monoclinic HfTiYZr [Cm] / DFT (PBE) / average distance between Zr and its 12 nearest neighbours 3.233 Å / average distance between Ti and its 12 nearest neighbours 3.214 Å